We ran PBEsol on the neutral point defect H$_{i}$ in tantalum silicide (TaSi$_2$) in P3$_1$12, trigonal (27-atom cell, Ta-rich) and found that its E$_{form}$ is 0.78 eV. When the neutral point defect B$_{i}$ in titanium molybdenum tungsten hydride (Ti$_2$MoWH$_2$) in Cm, monoclinic (24-atom cell, from the pure elements) is calculated with PET-OMat-S (machine-learned potential), the E$_{form}$ is 0.64 eV. When the neutral point defect V$_{Hf}$ in hafnium oxide (HfO$_2$) in Pbca, orthorhombic (24-atom cell, O-rich) is calculated with SevenNet-0 (machine-learned potential), the E$_{form}$ is 4.75 eV. We ran PET-OMat-S (machine-learned potential) on the neutral point defect V$_{Ta}$ in tantalum tungsten silicide (TaWSi$_4$) in Cmmm, orthorhombic (36-atom cell, from the pure elements) and found that its E$_{form}$ is 3.83 eV. When the neutral point defect V$_{N}$ (site 3 of 8) in gallium aluminum nitride (GaAl$_7$N$_8$) in Pm, monoclinic (32-atom cell, from the pure elements) is calculated with PBEsol, the E$_{form}$ is 6.03 eV. We ran PET-OMat-S (machine-learned potential) on the neutral point defect Cu$_{Al}$ in copper scandium aluminum oxide (Cu$_2$ScAlO$_4$) in P2/m, monoclinic (32-atom cell, from the pure elements) and found that its E$_{form}$ is 5.91 eV. When the neutral point defect V$_{Se}$ in shandite-type Rh$_3$Pb$_2$Se$_2$ (28-atom cell, from the pure elements) is calculated with PBEsol, the E$_{form}$ is 2.53 eV. We ran LDA on the neutral point defect V$_{Sn}$ in SnGeSb$_2$Te$_5$ in Cm, monoclinic (36-atom cell, from the pure elements) (remark: doubtful: it includes the strain energy of another functional's geometry) and found that its E$_{form}$ is 1.58 eV. When the neutral point defect Te$_{Se}$ (site 2 of 3) in Hf$_4$S$_2$Se$_3$Te$_3$ in P3m1, trigonal (36-atom cell, from the pure elements) is calculated with PBE+D3(BJ), the E$_{form}$ is 0.88 eV. We ran MS2 on the neutral point defect V$_{Th}$ in thorium scandium arsenide (ThSc$_3$As$_4$) in Pm$\bar{3}$m, cubic (32-atom cell, from the pure elements) (remark: doubtful: it includes the strain energy of another functional's geometry) and found that its E$_{form}$ is 4.20 eV. When the neutral point defect H$_{i}$ in HfZrGe$_2$O$_8$ in I$\bar{4}$, tetragonal (24-atom cell, from the pure elements) is calculated with PBE, the E$_{form}$ is 2.43 eV. We ran TPSS on the neutral point defect C$_{i}$ in Ag-Al compound AgAl$_3$ in P4/mmm, tetragonal (under -1% of biaxial strain in the (001) plane, 32-atom cell, Ag-rich) (remark: doubtful: it includes the strain energy of another functional's geometry) and found that its E$_{form}$ is 1.22 eV.